We ran r²SCAN+rVV10 with HSE06 band edges on Ag (111) on BaSiN<sub>2</sub> (010) (remark: this method failed a lab check: a barrier's change between two metals on one substrate) and found that its electron injection barrier is 3.69 eV and its hole injection barrier is 0.452 eV.
We ran r²SCAN+rVV10 with HSE06 band edges on Zr<sub>5</sub>Al<sub>3</sub>C (10-11) on Sm<sub>2</sub>O<sub>2</sub>Se (01-11) (remark: this method failed a lab check: a barrier's change between two metals on one substrate; 4f levels left out) and found that its electron injection barrier is 0.868 eV and its hole injection barrier is 2.10 eV.
When single-layer antimonene contacted by MoSi<sub>2</sub> (110) is calculated with r²SCAN+rVV10 with HSE06 band edges (remark: this method failed a lab check: a barrier's change between two contacts, against spectra), the electron injection barrier is 0.601 eV and the hole injection barrier is 0.868 eV.
When a CoAl/InGaP<sub>2</sub> (110) Schottky junction is calculated with r²SCAN with HSE06 band edges (remark: this method failed a lab check: a barrier's change between two contacts on one III–V crystal; this method failed a lab check: a barrier's change between two nitrides or other such compounds on Si or Ge), the electron injection barrier is 0.663 eV and the hole injection barrier is 1.07 eV.